Simulation summary

* NbWGe (P4/nmm, tetragonal): vdW-DF2 calculated E_gap 0.00 eV
* ScAgZn2 (Fm-3m): HSE12s calculated E_gap 0.00 eV
* Ga4SbAs3 (P63mc), on the lattice of Ga4SbP3: B3PW91 calculated E_gap 1.59 eV; vs experimental value: GaAs0.75Sb0.25 (alloy, F-43m): band gap 1.08 eV (film, 300 K, photoemission)
* AuCuZn2 (Pmmn, orthorhombic), -1.6% biaxial strain in the (001) plane: DFT (r2SCAN) calculated E_gap 0.00 eV
* Ir5Pt (P4/mmm, tetragonal): DFT-PBEsol calculated E_gap 0.00 eV
* 1T-niobium disulfide (P-3m1, trigonal), +2% uniaxial strain along [11-20]: HSE06+D3(BJ) calculated E_gap 0.00 eV; vs experimental value: unstrained NbS2 (2H, P63/mmc): band gap 0 eV (a metal, no gap)
* Mn6NiAl (Pm-3, cubic): DFT (LDA) calculated E_gap 0.00 eV
* CaReF6 (R-3m, rhombohedral): DFT (r2SCAN) calculated E_gap 2.58 eV
* SrCaFeGeO6 (F-43m): LDA (VWN) calculated E_gap 0.00 eV
* TiB12 (Fm-3m, cubic), on the lattice of HfB12: DFT (r2SCAN) calculated E_gap 0.00 eV
* sodalite-type Sr4Al6O12Te: WC calculated E_gap 2.70 eV
* chalcopyrite cadmium germanium phosphide (I-42d, tetragonal): r2SCAN-L calculated E_gap 0.99 eV; vs experimental value: band gap 1.72 eV (chalcopyrite, 298 K, direct)
* TiNi2Zn3 (P4/mmm, tetragonal): hybrid DFT (HSE06) calculated E_gap 0.00 eV
* CrMnCo4Al2 (R-3m, rhombohedral): hybrid DFT (HSE06) calculated E_gap 0.00 eV
* C5H6O2 (P21/c, monoclinic), at 3 GPa: B1WC calculated E_gap 3.81 eV
* AlIn2Se3 (P1, triclinic): HSE06+D3 calculated E_gap 1.83 eV